* unmodified HfO2(001) in the monoclinic phase, ordered monolayer of the carboxylic acid C5H10O2 (R-COOH → RCOO* + H*, R = butyl, H* on a surface anion): rev-vdW-DF2 (remark: this kind of calculation missed its lab check; at one density or more, includes a rearrangement of the surface) energetically most favourable coverage on a per-molecule basis, of 2.53 and 3.79 2.53 molecules/nm²
* bare α-Al2O3(0001), surface O atom (bonded to 3 Al, and to Al of the adsorbate; 0.1 Å below the adsorbate-free surface's top heavy atom) beside intact adsorbed AlEt3, coverage 0.73 per nm²: r2SCAN+rVV10 (remark: at best metastable, as a reacted form is lower) minimum bond distance r_min(O–Al) 1.80 Å, maximum O–Al bond length 2.03 Å, substrate–adsorbate bond distance d(O–Al) 1.87 Å
* wurtzite Al0.67Sc0.33N with substitutional Mg (2.08% of cations) and substitutional O (2.08% of anions), cell and ions relaxed to zero stress, single Al31Sc16MgN47O SQS cell: hybrid DFT (HSE06) (remark: the same calculation in r2SCAN+rVV10 missed its lab check) high-frequency relative permittivity ε∞ perpendicular to c 4.71, ε∞,∥ 4.92
* regular Zn-O bond near the a-Al2O3/a-InGaZn4O7 interface, 0.1 Å into the amorphous InGaZn4O7 from interface 2, total charge 0, reaction: Zn-O + H2O → Zn-OH + H-O: DFT (r2SCAN) (remark: one path at one site in one model; the bonds that change differ from those named; an end point may not be fully relaxed; the path dips below its end; not checked against measurements) EFS − E(site⁰) − E(H2O, gas) 0.61 eV
* dipolar dissociation (DD) channel e⁻ + SiH2FI → F⁻ + [SiH2I]⁺ + e⁻ (gas phase): ωB97M-V//ωB97X-D3(BJ) (remark: not checked against measurements) thermochemical reaction threshold ΔE(0 K) 10.66 eV
* amorphous oxide with a metal composition of In:Ga:Zn = 1:1:4, 12 In atoms, quenched structure 2, no defects: r2SCAN with semicore states (remark: such values missed their lab check, which had only other elements; a learned potential made the glass) average magnitude of the ¹¹⁵In quadrupole coupling constant C_Q over all In atoms 207 MHz, site-averaged magnitude of the ¹¹⁵In NMR quadrupolar coupling C_Q (5 sites with 5 O in the first coordination shell) 230 MHz, site-averaged magnitude of the ¹¹⁵In NMR quadrupolar coupling C_Q (7 sites with 6 O in the first coordination shell) 190 MHz
* dipolar dissociation (DD) channel e⁻ + SiOCl2 → O⁻ + [SiCl2]⁺ + e⁻ (gas phase): ωB97M-V//ωB97X-D3(BJ) (remark: not checked against measurements) thermochemical reaction threshold ΔE(0 K) 13.50 eV
* rutile GeO2 [P42/mnm], interstitial P: DD-RSH-CAM (remark: a lower state may be missing; a charge may not be stable; the host's gap may be too wide; this method missed its lab check) ε(+/-) − Ev 5.12 eV, Ec − ε(+/-) 0.11 eV
* the reaction Al(CH3CH(CH2)CH3)2* + CoCl2* → Al(CH3CH(CH2)CH3)2Cl* + CoCl* on Al/Co-terminated CoAl(110): optB88-vdW//rev-vdW-DF2 (remark: this method puts whole depositions too far uphill; the program warned about an electronic state) ΔE_rxn (species adsorbed separately) -0.26 eV
* a single Pt adatom on bare AlN(10-10): r2SCAN+rVV10 (remark: this method missed its lab check on barriers) surface migration energy by the hopping mechanism, easiest direction 0.699 eV
* wurtzite ZnO [P63mc], Se on O's site, charge +2, atom: O with 1 Se at 1.94 Å and 3 Zn at 2.02 to 2.12 Å, 1.9 Å from the defect: DFT (r2SCAN) ground-state Bader charge of O -1.08 e, O Bader charge variation ΔQ with respect to the perfect lattice 0.19 e
* InGaZnO4 (amorphous, low density, 4.75 g/cm³), In atom (neighbours O at 2.03, 2.08, 2.10, 2.27 and 2.34 Å; nearest metal Zn at 2.93 Å; 2.61 Å from the defect) at interstitial H (charge +1; as a hydroxyl; nearest metals In at 2.6 Å, In at 2.6 Å, In at 3.0 Å, Ga at 3.0 Å and Zn at 3.3 Å): LAK on r2SCAN geometries (remark: such values missed their lab check, which had only other elements; a learned potential made the glass) indium-115 quadrupolar coupling C_Q -360 MHz, asymmetry parameter of the nuclear quadrupole interaction 0.80